First-principles data

| formula | space group | case | method | remark | result |
|---|---|---|---|---|---|
| SiO2 on 4H-SiC(11-20) | - | Si vacancy (charge -2; 0.7 Å into the 4H-SiC from the interface; nearest its centre are C at 0.7 Å, Si at 1.3 Å and C at 1.7 Å) in a stack | PBEsol on HSE06 geometries | atoms' shifts narrowly missed their lab check; one small model of the interface; atoms move off their sites; not converged with the cell's size | defect-induced initial-state Si 2p binding-energy shift for one atom 3.1 Å from the defect center (3rd highest value among 3 site types at that distance) -1.21 eV; initial-state Si 2p core-level shift (CLS) in binding energy due to the defect for a single atom at 3.1 Å from its centre (2nd highest in value of 3 inequivalent sites there) -0.88 eV; initial-state ΔBE(Si 2p) due to the defect (single atom, highest ΔBE of 3 site types 3.1 Å from defect center) -0.54 eV; change in initial-state Si 2p binding energy caused by the defect at one atom 3.2 Å from its centre -0.94 eV; change in initial-state C 1s binding energy caused by the defect at one atom 3.7 Å from its centre -0.74 eV |
| ferroelectric Pca2_1 Hf0.5Zr0.5O2(001) film sandwiched between Ti-terminated TiN(111) electrodes under short-circuit conditions | - | 8 cation planes thick, ordered alloy, rock-salt TiN strained to fit the film, abrupt single-domain model, polarization counted from cubic fluorite, with Y in place of all the outermost cations and 1/2 O removed for each outermost cation at its top interface, polarized away from the top interface, at the interface that the polarization points away from | r2SCAN+rVV10 | not checked against measurements; the film became distorted at an interface; the film reconstructed here | 2D density of O(film)···Ti(electrode) close contacts 15.1 per nm²; shortest O(film)–Ti(electrode) distance 2.06 Å; average O(film)–Ti(electrode) bond length 2.14 Å; 2D density of Y(film)···Ti(electrode) close contacts 26.5 per nm²; shortest Y(film)–Ti(electrode) distance 3.05 Å; average Y(film)–Ti(electrode) bond length 3.58 Å |
| GaP(110) slab, otherwise clean | - | reaction CH3* + H* → CH4(g) (recombinative desorption) at two top atoms that face each other across a trough (Ga-CH3 and P-H), cell area 1.25 nm² | r2SCAN+rVV10 | - | TS bond length of the new C-H bond 1.50 Å; TS bond length of the scissile Ga-C bond 2.19 Å; TS bond length of the scissile P-H bond 1.72 Å; TS imaginary frequency (lower bound) 1282 1/cm |
| cristobalite-like germanium(IV) selenide | I-42d | K_i | hybrid DFT (HSE06) | - | distance between K and its nearest neighbor Se in the +1 charge state 2.90 Å |
| monoclinic hafnium(IV) oxide | - | Si_Hf-Ti_Hf complex, ground-state structure at each charge state q | DD-r2SCAN | its two charges lie on unlike sites or axes; not checked against measurements | acceptor ionization energy (0/-) 4.04 eV; pressure dependence of the (0/-1) level above E_V, d(E_T − E_V)/dP 27 meV/GPa; linear pressure coefficient of E_CBM − ε(0/-1) -19 meV/GPa |
| Y at the Σ17 (530)[001] symmetric tilt boundary in bcc Mo | - | Mo substitutional site, 2.6 Å off the boundary plane, 1 solute/0.87 nm² | DFT (r2SCAN) | this method missed its lab check | E_seg relative to a substitutional site in bulk Mo (negative if bound) 0.03 eV |
| Al(iPr-amd)(CH3)* on Ni2Al3(10-11), Al termination | - | iPr-amd: N,N'-diisopropylacetamidinate | rev-vdW-DF2 | - | max. C-N bond length (adsorbate) 1.57 Å |
| wurtzite Al0.67Sc0.33N(0001) capacitor with short-circuited Mo(110) electrodes | - | 8 cation planes thick, ordered alloy with zigzag chains of the rarer cation, bcc Mo strained to fit the film, abrupt single-domain model, with Ta in place of the metal of the electrode's first plane at its top interface, polarized away from the top interface, planes counted from the interface that the polarization points away from | r2SCAN+rVV10 | not checked against measurements | LDOS at E_F (cation plane 7) 0.012 per eV per cation; LDOS at E_F (cation plane 8) 0.054 per eV per cation |
| Pca2₁ Hf0.75Zr0.25O2 with 3.12% Ge on the cation sites | - | relaxed lattice parameters and positions (zero stress), one Hf23Zr8GeO64 SQS, no configurational averaging | DFT (LDA) | - | average low-frequency dielectric constant at constant strain 22.2; static dielectric constant along the long a axis at fixed strain 19.4; strain-clamped static dielectric constant ε_bb 24.5; ε_cc(0) at fixed strain, c being the polar axis 22.7 |
| Ge vacancy near the interface of coherently strained Ge on Si(001) | - | 0.7 Å into the Ge from interface 1, at a site bonded to 2 Ge + 2 Si | DFT (r2SCAN) | one site in one model; the same calculation in HSE06 missed its lab check | thermodynamic charge-state transition energy (-1/-2) from the top of the germanium valence band 0.02 eV |
| F-43m GaSb containing 5.5×10²⁰ cm⁻³ of Bi_Sb defects (3.12% of Sb sites) | - | periodically repeated neutral impurity, at the pure host's r2SCAN+rVV10 lattice constants, SOC not included | LAK on r2SCAN geometries | not checked against measurements | number of free carriers per dopant atom in the host bands 0.00 |
| 4H-carborundum | P63mc | Cl_C-Sc_Si complex, 4H polytype, charge -1, spin 1/2, on the hexagonal site of C and the quasi-cubic site of Si, about C1 symmetry, nucleus: Sc with 3 C at 2.06 to 2.14 Å and 1 Cl at 2.33 Å, part of the defect, 3.7 Å from the atom with the most spin | PBEsol on HSE06 geometries | not checked against measurements | nuclear quadrupole coupling constant of ⁴⁵Sc -29.3 MHz |
| amorphous In-Ga-Zn oxide (In:Ga:Zn = 2:3:1) | - | Ga atom (bonded to 4 O; 3.54 Å from the defect) at an O vacancy holding two H (charge +2; as one H on metal and a hydroxyl; the missing O was bonded to 2 In and 2 Ga; nearest metals Ga at 1.9 Å, Ga at 2.4 Å, In at 2.5 Å, In at 3.0 Å and In at 3.4 Å) | LAK on r2SCAN geometries | such values missed their lab check; a learned potential made the glass | C_Q(⁷¹Ga) -22.0 MHz |
| the reaction N2H4* → 2 NH2* on Ru(0001) precovered with 1.9 chd per nm² | - | 1.59 nm² cell, chd: 1,3-cyclohexadiene | harmonic transition-state theory on rev-vdW-DF2 | this method missed its lab check on clean surfaces' barriers; any barrier to entering the layer is left out | decadic logarithm of the reactive sticking coefficient at 300 °C in the absence of blocking by the layer 0.0 |
| a-SiO2 with a free-OH surface coverage of 1.4 groups/nm² | - | etch step (*O)2Si(OH)2 + H2O(g) → (*O)Si(OH)3 + *OH (H2O breaking the Si-O back bond; once the site has reacted with 1 H2O), reaction site: Si, initial bonds to O: 1.61, 1.62, 1.63 and 1.63 Å, bond broken: 1.63 Å, cell area: 1.45 nm² | HSE06-D3(BJ)//r2SCAN+rVV10 | one patch of a glass that a learned potential made; one site of one small amorphous model; the surface is metastable, as it has a lower form | calculated initial thin-slab band gap including surface states 6.86 eV; highest occupied level of the slab relative to the vacuum level before reaction -8.57 eV; lowest unoccupied orbital energy of the initial slab on the absolute vacuum scale -1.71 eV; calculated thin-slab band gap including surface states at the transition state 6.79 eV; calculated band gap of the thin slab with adsorbed products, including surface states 7.03 eV |
| nitrogen-doped polar orthorhombic ZrO2 (space group Pca2_1), N on 3.12% of anion sites, compensating V_O on 1.56% of O sites | - | (111) film at +2% biaxial strain, Zr32O61N2 cell, lowest unconstrained path found for polarization reversal in 32 formula units | DFT (r2SCAN) | not checked against measurements; its saddle is one of uniform reversal | barrier height for polarization switching 17.6 meV per formula unit |
| low-k organosilicate glass (SiCOH) with a 1:1 CH3:Si ratio (Si22C22O33H66 supercell) | - | reaction Si-O + CH3OH → Si-OCH3 + H-O of one molecule with one Si-O bond, one bond chosen for a low TS, 1.64 Å long, coordination 3 O + 1 C at the attacked Si and 2 Si at the leaving O, angle at that O 127° | PBE0-D3(BJ) on r2SCAN+rVV10 geometries | barely checked against measurements; the glass is a bond-switching model; probably about 0.2 eV too low, to judge by coupled cluster on molecules | energy of the transition state with respect to the separated reactants (free molecule and glass) 1.08 eV; E_act with respect to the molecule's most favorable state next to the bond 1.62 eV |
| a 6-atom Nb cluster on bare cubic TaN(100), distorted | - | lowest heaped or upright form | DFT (PBEsol) | a soft, vacancy-free slab, unlike the real crystal | d_min(Nb-Nb) in the cluster 2.47 Å; shortest distance to a surface N atom 2.02 Å; Bader charge transfer from the cluster to the support (positive when the cluster loses electrons) 1.53 e; Hirshfeld-partitioned net spin moment on the supported cluster 0.0 μB; adhesion energy of the cluster to the support, without cluster relaxation energy (positive = attractive) 19.30 eV |
| amorphous Ga-Zn oxide (Ga:Zn = 5:1) | - | O atom (bonded to 2 Ga and 1 Zn; to 3 Ga without the defect; 3.12 Å from the defect) at an O vacancy (charge +2; the missing O was bonded to 2 Ga and 1 Zn; nearest metals Zn at 2.2 Å, Ga at 2.4 Å, Ga at 2.9 Å, Zn at 3.3 Å and Ga at 3.3 Å) | DFT (r2SCAN) | not checked against measurements; a learned potential made the glass; includes a lasting rearrangement of the glass; without the cell's charged background, about 0.2 eV higher per unit of positive charge; with the core hole its sign may differ | initial-state O 1s core-level binding energy shift relative to the O average in the defect-free film 0.07 eV; defect-induced initial-state shift in the O 1s binding energy of the same atom -0.14 eV |
| vanadium aluminium carbide | P63/mmc | vacancy-assisted Ag migration, replacing aluminum, with an aluminum-site vacancy as its partner | optB86b-vdW on r2SCAN geometries | the same calculation in r2SCAN missed its lab check; diffusion in real samples may be far faster | activation energy for diffusion including the vacancy formation energy relative to bulk aluminum 3.67 eV |
| alpha-aluminum(III) oxide | - | Ga_Al-Cu_i complex, charge +2, spin 1/2, about C1 symmetry, nucleus: O with 4 Al at 1.89 to 2.10 Å and 1 Cu at 2.00 Å, 2.0 Å from the atom with the most spin | r2SCAN on HSE06 geometries | in a test radical the isotropic part was over 25% off the all-electron value | isotropic part of the ¹⁷O hyperfine tensor -17.6 MHz; ¹⁷O anisotropic HFCC A_aniso (A∥ = A_iso + 2A_aniso) -9.28 MHz |
| reaction CH* → C* + H* on Al-terminated γ-TiAl(110) precovered with 15.3 Al per nm² | - | supercell area of 1.37 nm² | RPBE//rev-vdW-DF2 | not checked against measurements | Δ_rE for separately adsorbed species -0.10 eV |
| hydroxylated In2O3(111) surface of the bixbyite phase, with 3.4 bridging OH per nm² | - | reaction O-InMe2* + N2O → O-InMe(OMe)* + N2 (oxidant's insertion; following O-H* + InMe3 → O-InMe2* + CH4; the grafted In is bonded to one O and one OH of the surface), cell area 1.78 nm² | r2SCAN+rVV10 | charges from the smooth valence density | transition-state Bader charge of the reacting indium atom 1.54 e; transition-state Bader charge of the reacting carbon atom -0.30 e; transition-state Bader charge of the reacting nitrogen atom 0.02 e; transition-state Bader charge of the reacting oxygen atom -0.56 e |
| clean Ge(100)-p(2×2) with buckled dimers | - | surface Ge atom (bonded to 3 Ge, and to N of the adsorbate; 0.6 Å below the adsorbate-free surface's top heavy atom; one of 2 alike) beside intact adsorbed SiH(NMe2)3, θ = 0.78 nm⁻² | r2SCAN ΔSCF on r2SCAN+rVV10 geometries | its lab check passed, but had no case like this; a 3p hole stands in for the 3d one | Ge 3d5/2 core-level binding energy (CLBE, from the surface's pre-adsorption vacuum level, aligned to one measured peak) 34.28 eV; ΔBE(Ge 3d5/2) vs. the substrate peak 0.49 eV; initial-state term of ΔE_B(Ge 3d5/2) relative to the substrate line 0.39 eV; final-state contribution to the Ge 3d5/2 core-level shift relative to the substrate peak 0.10 eV |
| non-crystalline In–Ga–Zn oxide with [In]:[Ga]:[Zn] = 3:2:1 | - | O atom (bonded to 2 In and 1 Ga at 1.82 to 2.33 Å), non-defective cell, melt-quench realization 5 | HSE06 on r2SCAN geometries | such values missed their lab check; a learned potential made the glass | C_Q(¹⁷O) 5.63 MHz |
| non-crystalline SiBCN with 8 atom % H (represented by Si28B24N54C8H10) | - | reaction Si-C + CH3OH → Si-OCH3 + H-C of one molecule with one Si-C bond, lowest obtained in a survey of bonds of the same type | r2SCAN on r2SCAN+rVV10 geometries | the same calculation in r2SCAN+rVV10 missed its lab check on reaction energies; the glass is a bond-switching model; this glass's gap and easiest reactions may be those of defects; the attacked bond doesn't fully break | product-state energy with the free molecule plus empty glass as the zero of energy (negative = more stable) -2.64 eV |
| gas-phase ligand exchange Al(CH3CH(CH3)O)(CH3)2 + GeH4 → AlH(CH3CH(CH3)O)(CH3) + GeH3CH3 | - | - | PW6B95-D3(BJ)//ωB97X-D3(BJ) | not checked against measurements | activation enthalpy ΔH‡ at 298 K for the singlet pathway from isolated reactants 117.2 kJ mol⁻¹ |
| non-crystalline In–Ga–Zn oxide with [In]:[Ga]:[Zn] = 10:1:1 | - | O atom (bonded to 3 In and 1 Zn; 2.64 Å from the defect) at an O vacancy with one H 2.5 Å away (charge -1; as H on metal; the missing O was bonded to 2 In and 1 Ga; the metals nearest to the vacant site are In at 1.4 Å, Ga at 1.6 Å, In at 2.2 Å, In at 3.2 Å and In at 3.5 Å) | LAK on r2SCAN geometries | such values missed their lab check; a learned potential made the glass; metals trap two of the electrons, and in HSE06 such forms are almost never as stable as charge +1 | C_Q(¹⁷O) 3.19 MHz |
| pristine (0001) face of beta-Si3N4 | - | band of the C-H stretch of CH3 bonded to N (the higher in wavenumber of 2 such; one mode per cell) at the reacting site after the step SiMe3(NMe2) → SiMe3* + NMe2*, 1.5 nm² surface cell | DFT (PBEsol) | such values missed their lab check in r2SCAN+rVV10; the product may have lower forms | harmonic vibrational frequency 2957 1/cm |
| non-crystalline In–Ga–Zn oxide with [In]:[Ga]:[Zn] = 4:1:1 | - | Ga atom (neighbours O at 1.81, 1.85 and 1.87 Å; nearest metal Zn at 2.67 Å; 1.96 Å from the defect) with the most spin in its sphere at an O vacancy (charge +1; the missing O was bonded to 2 In, 1 Ga and 1 Zn; nearest metals Zn at 1.9 Å, Ga at 2.0 Å, In at 2.5 Å, In at 2.7 Å and Ga at 3.2 Å) | LAK on r2SCAN geometries | a learned potential made the glass; the structure isn't a minimum in HSE06; this form is never the stable one in HSE06 | s-projected atomic spin population (PAW sphere) 0.065 electrons; p component of the local spin magnetization in the PAW sphere 0.102 electrons; d-orbital spin population in the atom's PAW sphere 0.007 electrons |
| hydroxylated hexagonal La2O3(0001), with 10.0 OH per nm² | - | etch step HBr(g) → Br (on 2 La) + H (on 1 OH) (HBr splitting its H-Br bond, starting over La and O), cell area 1.20 nm² | rev-vdW-DF2//r2SCAN+rVV10 | not checked against measurements; other bonds change too; the surface has many forms, and lower ones may exist; the surface is metastable, as it has a lower form | lowest-energy-product ΔE for the same dissociation, from separated reactants, bonding may differ from the equation -2.12 eV |
| orthorhombic (Pca2_1) HfO2(111) ferroelectric capacitor with Ru(0001) electrodes at zero bias | - | 6 cation planes thick, hcp Ru strained to fit the film, abrupt single-domain model, polarization counted from cubic fluorite, with 1/2 H added for each outermost cation at its top interface, polarized toward the top interface | TASK on r2SCAN+rVV10 geometries | not checked against measurements | electron barrier shift ΔΦ_e at the upper interface (nonstoichiometric minus stoichiometric) -0.09 eV |